First-principles data

When Rb3CoH6 (Fm-3m) is calculated with MACE-MPA-0 (machine-learned potential), the lowest optical phonon at the zone centre (negative if imaginary) is 79.17 cm⁻¹.
When a neutral vacancy on the silicon sublattice in hexagonal YAuSi (P6_3/mmc, no. 194) (24-atom cell, from the pure elements) is calculated with r2SCAN+D3(BJ)-ATM+SOC (remark: doubtful: it includes the strain energy of another functional's geometry), the formation energy is 2.22 eV.
When Hf2Cu2SnSiAsP (I212121) is calculated with HSE06, the calculated band gap is 0.00 eV.
When the (100) surface of HfTaC2 (P4/nmm) (8.0 Å film) is calculated with LDA, the density of states within about 0.2 eV of the Fermi level is 0.322 states/eV per atom.